Within r2SCAN, a Zn atom (neighbours O at 1.88, 1.92 and 1.93 Å; nearest metal In at 3.09 Å; 2.01 Å from the defect) at an O vacancy (charge +1; the missing O was bonded to 1 In, 1 Ga and 2 Zn; nearest metals Ga at 1.8 Å, Zn at 2.0 Å, In at 2.3 Å, Zn at 2.6 Å and Ga at 3.5 Å) in InGaZnO4 (amorphous, low density, 5.53 g/cm³) (remark: not checked against measurements; a learned potential made the glass; the isotropic part lacks core polarization; this form is never the stable one in HSE06) is found to have an isotropic ⁶⁷Zn hyperfine coupling of 136 MHz, a principal ⁶⁷Zn hyperfine value (smallest in size) of 129 MHz, a principal ⁶⁷Zn hyperfine value (middle in size) of 130 MHz and a principal ⁶⁷Zn hyperfine value (largest in size) of 149 MHz.